Crystal  Space group  Case  Theory  Remark  Result
fluorinated (-111) surface of monoclinic ZrO2 with 18.0 F atoms per nm²  -  reaction Zr(C2H5)2* + F* + Zn(C2H5)2(g) → Zr(C2H5)3* + ZnF(C2H5)(g) at a top Zr atom (originally bonded to already come out onto the surface, 6.4 Å from its site, and has 6 F), in a rebuilt form of the surface, 1.33 nm² cell  r²SCAN+rVV10  not checked against measurements; includes a rearrangement of the surface; the surface has many rebuilt forms, and lower ones may exist; the surface is metastable, as it has a lower form  ΔE of ligand uptake 1.58 eV
molybdenum (321) surface with adsorbed CH  -  1.11 nm² cell  r²SCAN+rVV10//rev-vdW-DF2  the surface itself rearranges  average formation energy per adsorbate at a coverage of 9.0 nm⁻², relative to gas-phase CH4 and H2 0.51 eV; average formation energy per adsorbate at a coverage of 10.8 nm⁻², relative to gas-phase CH4 and H2 0.52 eV; average formation energy per adsorbate at a coverage of 12.6 nm⁻², relative to gas-phase CH4 and H2 0.86 eV
amorphous InGaZnO4 of low density (5.53 g/cm³)  -  Zn atom (bonded to 4 O; 2.42 Å from the defect) at interstitial H (charge -1; as a hydroxyl; nearest metals Zn at 2.3 Å, Zn at 2.4 Å, Ga at 3.0 Å, In at 3.0 Å and Zn at 3.0 Å)  DFT (r2SCAN)  not checked against measurements; a learned potential made the glass; metals trap two of the electrons, and in HSE06 such forms are almost never as stable as charge +1; includes a lasting rearrangement of the glass; without the cell's charged background, about 0.2 eV higher per unit of positive charge; with the core hole its sign may differ  initial-state Zn 1s binding energy relative to the average for zinc in the defect-free film 0.28 eV; initial-state chemical shift of the Zn 1s XPS binding energy from the same atom's defect-free value 0.31 eV
beta-N4Si3  P6_3/m  tin substitutional on silicon (Sn(Si)), charge -2, Sn relaxed off the site, like an interstitial beside a vacancy, no free-carrier scattering, 1e20 defects/cm³, averaged over directions  HSE06 (partly with r²SCAN force constants) + T-matrix and Boltzmann transport  the same calculation in r2SCAN missed its lab check on dopants that give free carriers; this method makes the pure crystal's conductivity far too high  LTC at 300 K with the defect modelled solely by its mass difference ΔM 85.8 W/(m K)
wurtzite GaN with Gd on 33.3% of the cation sites  -  stress-free, one quasi-random Ga32Gd16N48 cell, single domain  DFT-LDA  not checked against measurements  piezoelectric stress constant e33 1.69 C/m²; piezoelectric stress constant e31 -0.70 C/m²; piezoelectric stress constant e15 -0.38 C/m²; e31,f -1.61 C/m²
α-quartz SiO2  P3221  Mg on Si's site next to interstitial H, charge 0, spin 1/2, about C1 symmetry  r²SCAN on HSE06 geometries  -  N↑ − N↓ summed over all H atoms 0.00 electrons; N↑ − N↓ summed over all Mg atoms -0.01 electrons; N↑ − N↓ summed over all O atoms 1.01 electrons; N↑ − N↓ summed over all Si atoms 0.00 electrons
interstitial H in amorphous In-Ga-Zn oxide (In:Ga:Zn = 5:1:3)  -  mean over samples  HISS  a learned potential made the glass; the activation energy is too high, to judge by measurements  migration energy for long-range transport measured from the global-minimum site, charge state +1 1.61 eV
cubic AsB  F-43m  interstitial lithium diffusion, path: the lowest for long-range travel, charge +1  DFT (r2SCAN)  not checked against measurements  migration barrier at a hydrostatic volumetric strain of -1.5% 1.425 eV; migration barrier at a hydrostatic volumetric strain of +1.5% 1.351 eV; migration energy at -2% biaxial strain in the (001) plane for the most favorable orientation 1.460 eV; migration energy at +2% biaxial strain in the (001) plane for the most favorable orientation 1.309 eV; migration energy at -1% strain under uniaxial stress along [110], most favorable orientation 1.382 eV; migration energy at +1% strain under uniaxial stress along [110], most favorable orientation 1.347 eV
pristine Ru(0001)  -  reaction Ru(cymene)(chd) → C16H21Ru* + H* (by C-H scission; Ru(cymene)(chd) = (1,3-cyclohexadiene)(p-cymene)ruthenium) at a full inhibitor layer of aniline (bound by aniline → C6H6N* + ½ H2; 1.9 per nm²), less one molecule per cell,, 1.57 nm² cell  r²SCAN+rVV10  -  dTS(C–H), reacting atoms 1.53 Å; dTS(H–Ru), reacting atoms 1.65 Å; dTS(C–Ru), reacting atoms 2.14 Å
Cu  Fm-3m  Ti_Cu-H_i pair, 108-site supercell, 1.87 Å apart, sharing 3 host neighbours, H beside 3 Cu  DFT (r2SCAN)  -  minimum H-Cu distance 1.63 Å
Cu atom inserted into amorphous SiOCN containing 11% H  -  Fermi level at mid-gap  DD-PBE0 on r²SCAN geometries  not checked against measurements; the glass is a bond-switching model  most stable charge state 1 e
dangling bond on a silicon atom with two nitrogen and one oxygen nearest neighbors, in the vicinity of the Si2N2O/Si(001) interface  -  3.4 Å into the amorphous Si2N2O from interface 2  HISS  one site in one model; the same calculation in HSE06 missed its lab check  Hubbard U of the defect level, U_eff, with q = 0 as the middle charge state -0.13 eV